Computed values

* Cl substituting for Co at the coincidence interface of Si-terminated CoSi2(111) with N-terminated wurtzite AlN(000-1), substitutional solute on the Co sublattice at 1.5 Å from the interfacial plane, 1.10 nm² per solute, 9:13 supercell matching, rotation 13.9°, in-plane strain in AlN of 0.7% and 0.7%: DFT (r2SCAN) (remark: not checked against measurements; an idealized interface, with no sites tried inside the AlN; may depend strongly on the coverage) segregation energy relative to a substitutional site in bulk CoSi2 (negative = favorable segregation) -0.47 eV